r2SCAN+D3(BJ) run on scandium indium sulfide ScInS2 (P63/mmc, hexagonal), P substitutional on S, substitution level 1/16 (remark: doubtful: the cells may differ in a second way, such as a distortion that only some of them made, so their differences needn't come from the stated change) finished: energy of substitution = 2.3 eV
r2SCAN+rVV10 run on sodium calcium tantalum oxide Na3Ca2TaO6 (Fddd, orthorhombic) finished: formation enthalpy = -2.8 eV per atom
DFT (PBEsol) run on yttrium lutetium oxide YLuO3 (R-3, rhombohedral) finished: wavenumber of the lowest-lying optical phonon at the Brillouin zone centre (negative if imaginary) = 119.4 1/cm
r2SCAN+rVV10 run on Mg-Ni-Cu compound Mg2NiCu (Fm-3m, cubic), (110)-oriented surface, film thickness 8.7 Å finished: workfunction = 4.0 eV